Calculations on a surface Cu atom (bonded to 9 Cu, and to O of the adsorbate; level with the adsorbate-free surface's top heavy atom; one of 2 alike) beside intact adsorbed W(CO)6 on clean Cu(111) surface (coverage 1.14 × 10¹⁴ cm⁻²) with r²SCAN on r²SCAN+rVV10 geometries (remark: at best metastable, as a reacted form is lower) yield a ground-state Bader charge of Cu of 0.10 e and a Bader charge on Cu in the core-hole state, including the charge of the hole of 0.60 e. Calculations on an extra Cu atom in OSG (SiCOH) with a CH3:Si ratio of 1:3 (in the 0 charge state, mean over the most stable site of each cell) with DFT-r2SCAN (remark: the glass is a bond-switching model) yield a QB(Cu) of 0.25 e and a total spin moment M_tot of 1 Bohr magnetons. With DFT-r2SCAN, we obtain for Cu migration by the interstitial mechanism in Mo2N [I41/amd] a Q_Bader(Cu), lowest-energy state of -0.61 e, a μ(Cu) in the lowest-energy state of 0.0 Bohr magnetons, a ΔV_rel (ground state) of 13.4 Å3, a shortest Cu-Mo distance in the lowest-energy state of 2.30 Å and a shortest Cu-N distance in the lowest-energy state of 2.87 Å. With DFT-r2SCAN, we obtain for an extra Cu atom in borophosphosilicate glass with 3 B and 2 P per 14 Si (charge state q = +1, arithmetic mean over cells) (remark: the glass is a bond-switching model) a Q_Bader(Cu) at the saddle point of the migration path of 0.76 e, a net spin moment at the transition state of migration of 0 Bohr magnetons, a nearest-neighbor distance of Cu at the transition state of migration of 1.98 Å and a host strain energy at the saddle point of the hop of 0.56 eV. Calculations on an oxygen divacancy in Cu2O [Pn-3m] (q = 0) with DFT-r2SCAN (remark: the vacancy's electrons may be shared out unevenly) yield a mean QTAIM charge q(Cu) of 6 atoms 1.9 Å from the centre of the defect of 0.25 e, a mean QTAIM charge q(Cu) of 2 atoms 3.3 Å from the centre of the defect of 0.24 e, a mean QTAIM charge q(O) of 6 atoms 3.3 Å from the centre of the defect of -1.10 e, a mean QTAIM charge q(Cu) of 6 atoms 3.5 Å from the centre of the defect of 0.56 e and a mean QTAIM charge q(O) of 2 atoms 5.3 Å from the centre of the defect of -1.11 e. Calculations on one Cu atom on free-standing single-layer h-BN with a tetravacancy (one N and its three neighbours) having 6 H-terminated rim atoms, one H each (where the atom settles on the sheet) with r²SCAN+rVV10 yield a QB(Cu) of 0.01 e, a Cu magnetic moment (Hirshfeld) of 0.76 Bohr magnetons, a total spin moment M_tot of 1 Bohr magnetons, a minimum Cu–N distance of 2.12 Å and a minimum Cu–B distance of 2.37 Å. With DFT-r2SCAN, we obtain for Cu on the N site in TaTiN2 [I41/amd] (atomically ordered alloy) a net Bader charge of copper of -1.29 e, a local magnetic moment on Cu of 0.0 Bohr magnetons, a relaxation volume of 10.3 Å3, a minimum Cu-Ti distance of 2.26 Å and a minimum Cu-Ta distance of 2.34 Å. Calculations on the Cu interstitial in TaC [Fm-3m] with DFT-r2SCAN yield a net Bader charge of copper of 0.15 e, a local magnetic moment on Cu of 0.0 Bohr magnetons, a relaxation volume of 16.0 Å3, a minimum Cu-C distance of 1.96 Å and a minimum Cu-Ta distance of 2.29 Å.